Computed values

Crystal & Symmetry & Theory & Remark & Energy of mixing ΔE_mix (reference states: Cu2ZnGeS4 and Au2ZnGeS4, both in space group I-4) [meV atom⁻¹] \\
\hline
CuAuZnGeS4 & I-4 & HSE06 & doubtful: the cell and its end members may not have kept one structure & 10.49 \\